Calculated properties

- bare TiN(100), tricarbonyl(trimethylenemethane)ruthenium adsorbed on a full inhibitor layer of acetone (bound by acetone → C3H5O* + ½ H2; 3.4 per nm²), 1.78 nm² cell: transition-state theory on r2SCAN+rVV10 (remark: not checked against measurements; its electronic state is in doubt; with estimated vibrations) log10[k_des,mol (s⁻¹)] at 150 °C 12.2